{"formula": "clean Ta(110)", "case": "ordered monolayer of the sulfonic acid C6H6O3S (R-SO3H → RSO3* + ½ H2, R = phenyl), surface density 5.21 molecules per nm², 2 in each cell", "xc": "BEEF-vdW on rev-vdW-DF2 geometries", "remark": "this kind of calculation missed its lab check; such changes were mostly too negative; a packing with broken molecules is lower, so the layer may not last", "ΔWF upon coating [eV]": -2.75}
{"formula": "clean Ni(111)", "case": "ordered monolayer of the alcohol C8H18O (R-OH → RO* + ½ H2, R = octyl), surface density 3.85 molecules per nm², 1 in each cell", "xc": "r2SCAN+rVV10 on rev-vdW-DF2 geometries", "remark": "this kind of calculation missed its lab check; such changes were mostly too negative", "ΔWF upon coating [eV]": -1.67}
{"formula": "bare Cu(110)", "case": "ordered monolayer of the carboxylic acid C19H38O2 (R-COOH → RCOO* + ½ H2, R = octadecyl), 4.46 molecules per nm², 2 per cell", "xc": "r2SCAN+rVV10 on rev-vdW-DF2 geometries", "remark": "this kind of calculation missed its lab check; such changes were mostly too negative; a thicker slab binds a little more weakly", "ΔWF upon coating [eV]": -0.30}
{"formula": "bare Rh(111)", "case": "ordered monolayer of the alcohol C4H10O (R-OH → RO* + ½ H2, R = butyl), 4.6 molecules per nm², 2 per cell", "xc": "r2SCAN+rVV10 on rev-vdW-DF2 geometries", "remark": "this kind of calculation missed its lab check; such changes were mostly too negative", "ΔWF upon coating [eV]": -1.74}
{"formula": "bare Al(111)", "case": "ordered monolayer of the thiol C8H18S (R-SH → RS* + ½ H2, R = octyl), 3.63 molecules per nm², 1 per cell", "xc": "r2SCAN+rVV10 on rev-vdW-DF2 geometries", "remark": "this kind of calculation missed its lab check; such changes were mostly too negative; a thicker slab binds a little more weakly", "ΔWF upon coating [eV]": -0.93}
{"formula": "pristine RuO₂(110)", "case": "ordered monolayer of the phosphonic acid C4H11O3P (R-PO(OH)2 → RPO3H* + H*, R = butyl, H* on a surface anion), surface density 2.55 molecules per nm², 1 in each cell", "xc": "optB88-vdW on rev-vdW-DF2 geometries", "remark": "this kind of calculation missed its lab check; r2SCAN+rVV10's magnetism here may be an artefact; such changes were mostly too negative; noisy by about 0.05 eV; without spin, though the layer may be magnetic", "ΔWF upon coating [eV]": -0.74}
{"formula": "hydroxylated α-phase Al₂O₃ (11̄02) bearing 4.1/nm² terminal OH and 4.1/nm² bridging OH", "case": "ordered monolayer of the aminosilane C14H16F17NSi (O-H* + R-SiMe2(NMe2) → O-SiMe2R* + HNMe2, R = 1H,1H,2H,2H-perfluorodecyl), surface density 2.74 molecules per nm², 2 in each cell", "xc": "r2SCAN+rVV10 on rev-vdW-DF2 geometries", "remark": "this kind of calculation missed its lab check; such changes were mostly too negative", "ΔWF upon coating (vacuum-level offset, band bending not included) [eV]": 1.02}
{"formula": "bare (1̄11)-oriented monoclinic ZrO₂ surface", "case": "ordered monolayer of the phosphonic acid C6H2F5O3P (R-PO(OH)2 → RPO3H* + H*, R = pentafluorophenyl, H* on a surface anion), surface density 2.25 molecules per nm², 1 in each cell", "xc": "r2SCAN+rVV10 on rev-vdW-DF2 geometries", "remark": "this kind of calculation missed its lab check; such changes were mostly too negative; protons moved, so the layer isn't quite the equation's product", "ΔWF upon coating (vacuum-level offset, band bending not included) [eV]": 0.18}
{"formula": "bare rutile GeO2(110)", "case": "ordered monolayer of the carboxylic acid C7H6O2 (R-COOH → RCOO* + H*, R = phenyl, H* on a surface anion), 4.2 molecules per nm², 3 per cell", "xc": "r2SCAN+rVV10 on rev-vdW-DF2 geometries", "remark": "this kind of calculation missed its lab check; sensitive to the slab's thickness; such changes were mostly too negative", "ΔWF upon coating (vacuum-level offset, band bending not included) [eV]": -2.89}
{"formula": "clean Ru(0001)", "case": "ordered monolayer of the amine C18H39N (R-NH2 → RNH2*, R = octadecyl), surface density 3.97 molecules per nm², 1 in each cell", "xc": "rev-vdW-DF2", "remark": "this kind of calculation missed its lab check; such changes were mostly too negative", "ΔWF upon coating [eV]": -2.77}
{"formula": "4H-SiC(0001) surface with 1 ML OH (one per outermost Si atom)", "case": "ordered monolayer of the aminosilane C14H16F17NSi (O-H* + R-SiMe2(NMe2) → O-SiMe2R* + HNMe2, R = 1H,1H,2H,2H-perfluorodecyl), surface density 3.05 molecules per nm², 1 in each cell", "xc": "rev-vdW-DF2", "remark": "this kind of calculation missed its lab check; on the hexagonally stacked one of this polytype's two terraces; such changes were mostly too negative; the uncoated slab has two close forms, which differ in work function; the reference surface relaxed to a lower form", "ΔWF upon coating (vacuum-level offset, band bending not included) [eV]": 0.96}
{"formula": "unpassivated θ-TaN(0001), Ta-terminated", "case": "ordered monolayer of the thiol C18H38S (R-SH → RS* + ½ H2, R = octadecyl), surface density 4.48 molecules per nm², 1 in each cell", "xc": "optB88-vdW on rev-vdW-DF2 geometries", "remark": "this kind of calculation missed its lab check; such changes were mostly too negative; noisy by about 0.05 eV", "ΔWF upon coating [eV]": -1.95}
{"formula": "Si(111), with one OH on each top Si atom", "case": "ordered monolayer of the aminosilane C14H16F17NSi (O-H* + R-SiMe2(NMe2) → O-SiMe2R* + HNMe2, R = 1H,1H,2H,2H-perfluorodecyl), 2.61 molecules per nm², 1 per cell", "xc": "r2SCAN+rVV10 on rev-vdW-DF2 geometries", "remark": "this kind of calculation missed its lab check; such changes were mostly too negative", "ΔWF upon coating (vacuum-level offset, band bending not included) [eV]": 0.89}
{"formula": "clean Pt(111)", "case": "ordered monolayer of the carboxylic acid C19H38O2 (R-COOH → RCOO* + ½ H2, R = octadecyl), surface density 4.28 molecules per nm², 2 in each cell", "xc": "optB88-vdW on rev-vdW-DF2 geometries", "remark": "this kind of calculation missed its lab check; such changes were mostly too negative; noisy by about 0.05 eV", "ΔWF upon coating [eV]": -1.94}
{"formula": "pristine GaN(101̄0)", "case": "ordered monolayer of the carboxylic acid C8H8O2 (R-COOH → RCOO* + H*, R = benzyl, H* on a surface anion), surface density 3.04 molecules per nm², 1 in each cell", "xc": "BEEF-vdW on rev-vdW-DF2 geometries", "remark": "this kind of calculation missed its lab check; such changes were mostly too negative", "ΔWF upon coating (vacuum-level offset, band bending not included) [eV]": -1.08}
{"formula": "rutile SnO₂, clean (110) surface", "case": "ordered monolayer of the carboxylic acid C8H8O2 (R-COOH → RCOO* + H*, R = benzyl, H* on a surface anion), surface density 4.66 molecules per nm², 2 in each cell", "xc": "optB88-vdW on rev-vdW-DF2 geometries", "remark": "this kind of calculation missed its lab check; sensitive to the slab's thickness; such changes were mostly too negative; not every molecule is bonded to the surface; protons moved, so the layer isn't quite the equation's product", "ΔWF upon coating (vacuum-level offset, band bending not included) [eV]": -1.91}